Computed values

At the HSE06 hybrid DFT level, a F dopant on a S site (FS) in NaCuTiS3 (space group Pnma) (multiplicity 4, Wyckoff letter c, fractional position 0.09, 0.25, 0.57) (remark: further charges may be stable) shows an ε(1+/0) − E_v of 0.62 eV and an E_c − ε(1+/0) of 0.33 eV.